DFT results

- pyrite-type PdN2, substitutional cadmium on the palladium site (Cd_Pd), 25% Cd: HSE calculated widest gap near the Fermi level 0.370 eV, calculated gap between filled and empty levels 0.000 eV
- Ti3Ru2Fe in P4/mmm: LDA (VWN) (remark: doubtful: the average over energy may be far from the value at the Fermi level itself, and can even change the other way) density of states within about 0.4 eV of the Fermi level 0.438 states/eV per atom
- Si4CGe3 in P3m1, no. 156: r²SCAN lattice constant a 3.710 Å, lattice constant c 12.39 Å, density 3.848 g/cm³, mean distance to the nearest neighbour 2.218 Å, shortest distance between two atoms 1.929 Å
- (11-20) CoNi3Cu2 surface in P3m1, no. 156, 6.2 Å film: HSE (remark: doubtful: it includes the strain energy of another functional's geometry) surface energy 1.49 J/m2
- InGaAl2O6 in C2/c, (001) surface, 10.4 Å film: TM electron affinity 5.10 eV
- La3Ga6Si5Ge in R3: GGA-PBEsol energy of formation -0.40 eV/atom
- (100) LaNi2SnP surface in P4/nmm, no. 129, 10.6 Å film: LDA (remark: doubtful: it includes the strain energy of another functional's geometry) surface energy 1.35 J/m2
- kesterite Cu2ZnGeTe4, substitutional iron on the germanium site (Fe_Ge), 1 in 4: r²SCAN lattice constant a 6.006 Å, lattice constant c 11.98 Å, mean distance from the doped site to its 4 nearest neighbours 2.591 Å, change in volume per atom -0.679 %
- (001) Ti3Ni surface in Cmcm, no. 63, 6.1 Å film: LDA (remark: doubtful: it includes the strain energy of another functional's geometry) surface energy 2.36 J/m2
- Pb2Cd2S3Se in R-3m, Sb substituting for Se, 1 in 4: PET-OMAD-S (machine-learned potential) substitution energy 1.79 eV
- C40 CrSi2 in P6222, no. 180, substitutional platinum on the silicon site (Pt_Si), 1 in 18: PET-OMat-S (machine-learned potential) substitution energy 0.66 eV
- In2Al3P2As3 in Imm2, (100) surface, 4.1 Å film: r²SCAN surface energy 0.63 J/m2
- Ge4Si9C in Cm, neutral Si vacancy (site 9 of 9), 28-atom cell, from the pure elements: PET-OMat-S (machine-learned potential) defect formation energy 2.87 eV
- ordered MgZr0.5Ti0.5O3 in P21/c, no. 14: optPBE-vdW hole mass (harmonic mean over directions) 0.808 m_e
- (110) TaNbCo surface in Fmmm, no. 69, 6.4 Å film: HSE12 work function 4.17 eV
- (010) In2Te surface in Cmcm, no. 63, 6.5 Å film: MS0 (remark: doubtful: it includes the strain energy of another functional's geometry) surface energy 0.28 J/m2
- ordered Sn0.5GeSi1.5N4 in Imm2, no. 44, substitutional phosphorus on the nitrogen site (P_N) (next to 2 Ge and 2 Si), 1 in 16: MS2 (remark: doubtful: it includes the strain energy of another functional's geometry) substitution energy 3.36 eV
- Mn2Fe4PdPtCo4 in C2/m, no. 12: r²SCAN volume 12.7 Å³/atom
- VTi3C3N in R3m, no. 160: GGA-PBEsol density of states within about 0.4 eV of the Fermi level 0.334 states/eV per atom
- Ba3Mg2 in P4/mmm, no. 123: PET-OMAD-S (machine-learned potential) volume 43.1 Å³/atom
- (11-20) MnMoP2 surface in P63/mmc, no. 194, 4.8 Å film: HSE12 calculated band gap 0.00 eV
- B4PAsBiSb in Pm: M08-HX calculated band gap 2.80 eV
- HfFeIr2CoNiGa2 in I212121, no. 24: PBEsol+DMFT largest lasting moment of a d shell in the paramagnet 2.412 μB, largest instantaneous moment of a d shell 2.656 μB
- La2ScAg in P4mm, no. 99: PET-OMAD-S (machine-learned potential) lowest optical phonon at the zone centre (negative if imaginary) 42.92 cm⁻¹